β-Ga2O3 (C2/m) with 2.78% F occupancy of the O sublattice (N_F = 1.6×10²¹ cm⁻³), ordered array of neutral impurities, 3 nearest-neighbor Ga of which 1 tetrahedral, pure host's r2SCAN lattice, local symmetry Cs, spin-orbit coupling neglected by TASK on r2SCAN geometries (remark: not checked against measurements; another form is close in energy, and other methods may prefer it) => height of the Fermi level above the conduction band bottom for rigid-band doping of the pure crystal to the same free-electron density 1.279 eV, Fermi-level DOS of the undoped crystal in the rigid-band approximation (RBA) at the same electron density n 2.4e+21 per eV per cm³